Calculated properties

Formula  Symmetry  Method  Magnon bandwidth [meV]
Y2Bi  #129  DFT (r2SCAN)  1050